monoclinic CrTiTe4 in C2/m; r2SCAN meta-GGA; formation enthalpy: -0.59 eV/atom
triclinic Sn3WO6 in P1; r2SCAN meta-GGA; formation enthalpy: -1.67 eV/atom
antiperovskite Ti3InN; r2SCAN meta-GGA; formation enthalpy: -0.98 eV/atom
monoclinic Na3GeTe3 in P2_1/c; r2SCAN meta-GGA; formation enthalpy: -0.80 eV/atom
tetragonal Sc3Ni2 in P4/mbm; r2SCAN+rVV10; formation enthalpy: -0.33 eV/atom
hexagonal Ti5Sn3O in P6_3/mcm; DFT (PBEsol); formation enthalpy: -0.94 eV/atom
orthorhombic Ba3B2N4 in P2_12_12_1; HSE06 hybrid DFT; formation enthalpy: -1.07 eV/atom
tetragonal MgHgSe2 in I-42d; r2SCAN meta-GGA; formation enthalpy: -0.85 eV/atom
monoclinic CaNbO4 in P2_1/c; HSE06 hybrid DFT; formation enthalpy: -2.69 eV/atom
rhombohedral Na6TeO6 in R-3; r2SCAN meta-GGA; formation enthalpy: -1.65 eV/atom
rhombohedral Sr5ZrTi4O15 in R-3m; r2SCAN+rVV10; formation enthalpy: -3.54 eV/atom
triclinic Mg3V4(PO4)6 in P-1; r2SCAN+U; formation enthalpy: -2.71 eV/atom
rhombohedral Mg2SeS in R-3m; r2SCAN meta-GGA; formation enthalpy: -1.56 eV/atom
CIPS (CuInP2S6) in Cc; r2SCAN meta-GGA; formation enthalpy: -0.45 eV/atom
monoclinic TlMn2S4 in P2/m; r2SCAN meta-GGA; formation enthalpy: -0.76 eV/atom
Si2Se3 in Pnma; r2SCAN+rVV10; formation enthalpy: -0.21 eV/atom
cubic Al5Se8 in F-43m; r2SCAN+rVV10; formation enthalpy: -0.89 eV/atom
orthorhombic ScIn2Cl5 in Pnma; r2SCAN+rVV10; formation enthalpy: -1.75 eV/atom
tetragonal Ca3Sn2N2 in I4/mmm; HSE06 hybrid DFT; formation enthalpy: -0.64 eV/atom
orthorhombic Ca3La3Au4 in Amm2; r2SCAN meta-GGA; formation enthalpy: -0.73 eV/atom
hexagonal ZrO; r2SCAN meta-GGA; formation enthalpy: -2.90 eV/atom
Cu3Au-type MnPt3; r2SCAN meta-GGA; formation enthalpy: -0.52 eV/atom
monoclinic Tl4Ca3O9 in Cm; r2SCAN0; formation enthalpy: -1.66 eV/atom
cubic Cu2CoO4 in Fd-3m; r2SCAN+U; formation enthalpy: -0.92 eV/atom